| formula | system | functional | remark | result |
|---|---|---|---|---|
| Mg-doped W(100) (one substitutional dopant, site 1.5 Å below the surface) | - | rev-vdW-DF2 | - | height of Mg above the clean surface's top atoms -1.18 Å; displacement of Mg from the lattice site 0.30 Å; distance from Mg to the nearest W 2.94 Å; Bader charge of Mg 1.45 e; largest displacement of a host atom 0.68 Å |
| Mg-doped Cu(100) (one substitutional Mg in the topmost layer) | - | rev-vdW-DF2 | - | height of Mg above the clean surface's top atoms 0.43 Å; displacement of Mg from the lattice site 0.43 Å; distance from Mg to the nearest Cu 2.64 Å; Bader charge of Mg 1.34 e; largest displacement of a host atom 0.06 Å |
| Mg in place of one Si atom 3.0 Å below the Si-terminated NiSi2(111) surface | - | rev-vdW-DF2 | - | height of Mg above the clean surface's top atoms -2.98 Å; displacement of Mg from the lattice site 0.06 Å; distance from Mg to the nearest Ni 2.45 Å; distance from Mg to the nearest Si 2.71 Å; Bader charge of Mg 1.50 e; largest displacement of a host atom 0.19 Å |
| Mg in place of one Si atom 6.1 Å below the Si-terminated CoSi2(111) surface | - | rev-vdW-DF2 | - | height of Mg above the clean surface's top atoms -6.06 Å; displacement of Mg from the lattice site 0.03 Å; distance from Mg to the nearest Co 2.42 Å; distance from Mg to the nearest Si 2.71 Å; Bader charge of Mg 1.48 e; largest displacement of a host atom 0.16 Å |
| Mg in place of one Pt atom 4.6 Å below the Pt(111) surface | - | rev-vdW-DF2 | - | height of Mg above the clean surface's top atoms -4.57 Å; displacement of Mg from the lattice site 0.01 Å; distance from Mg to the nearest Pt 2.75 Å; Bader charge of Mg 1.57 e; largest displacement of a host atom 0.04 Å |
| Mg-doped Mo(110) (one substitutional dopant, site 2.1 Å below the surface) | - | rev-vdW-DF2 | - | height of Mg above the clean surface's top atoms -2.14 Å; displacement of Mg from the lattice site 0.01 Å; distance from Mg to the nearest Mo 2.77 Å; Bader charge of Mg 1.47 e; largest displacement of a host atom 0.13 Å |
| Mg in place of one Nb atom 3.3 Å below the Si-terminated NbSi2(10-12) surface | - | rev-vdW-DF2 | - | height of Mg above the clean surface's top atoms -3.27 Å; displacement of Mg from the lattice site 0.02 Å; distance from Mg to the nearest Si 2.63 Å; distance from Mg to the nearest Nb 3.20 Å; Bader charge of Mg 1.53 e; largest displacement of a host atom 0.14 Å |
| substitutional Mg at the Rh site 0.2 Å below the Al/Rh-terminated RhAl(110) surface | relaxed Mg position: off-site | rev-vdW-DF2 | - | height of Mg above the clean surface's top atoms 0.77 Å; displacement of Mg from the lattice site 0.96 Å; distance from Mg to the nearest Al 2.82 Å; distance from Mg to the nearest Rh 3.00 Å; Bader charge of Mg 1.25 e; largest displacement of a host atom 0.16 Å |
| Mg in place of one Si atom 0.6 Å below the Si-terminated C54-TiSi2(111) surface | axes a < b < c, Mg relaxes off the site | rev-vdW-DF2 | the clean surface is partly reconstructed | height of Mg above the clean surface's top atoms 0.21 Å; displacement of Mg from the lattice site 0.84 Å; distance from Mg to the nearest Si 2.63 Å; distance from Mg to the nearest Ti 2.74 Å; Bader charge of Mg 1.08 e; largest displacement of a host atom 0.28 Å |